DFT results

compound  symmetry  theory  remark  highest zone-center phonon frequency [cm⁻¹]
LaO6Sc2Y  P4/mmm, #123  MACE-MPA-0 (machine-learned potential)  without LO-TO splitting  796